DFT results

crystal & symmetry & case & functional & remark & result \\
\hline
Ca$_2$O$_6$SbSc & P4/mmm, #123 & - & PET-OMat-S (machine-learned potential) & without LO-TO splitting & highest phonon wavenumber at q = 0 (without LO–TO splitting) 779 cm⁻¹ \\
gaspéite (nickel carbonate) & - & +2% strain along the [1$\bar{1}$00] axis, no transverse cell relaxation & MACE-MPA-0 (machine-learned potential) & not the ground state & E$_{strained}$ − E$_{unstrained}$ 2.773 meV atom⁻¹; uniaxial stress (tension positive) 4.775 GPa \\